DFT results

Crystal	Space group	Case	Method	Average transverse strain [%]
ordered WS1.75Se0.25	P3m1	+0.8% strain applied along the [1-100] axis	PBE+D3(BJ)	-0.130